Simulation summary

H-passivated Si(100)-2×1 surface made up of H–Si–Si–H dimers, band of the Si-Cl stretch of Cl bonded to Si (mixed with the Si-Si stretch of Si bonded to three Cl and Si; one mode per cell) at the reacting site after the step Si-H* + SiCl4 → Si-SiCl3* + HCl, slab model with a cell area of 1.2 nm² by rev-vdW-DF2 (remark: the product may have lower forms) -> harmonic wavenumber 532 cm-1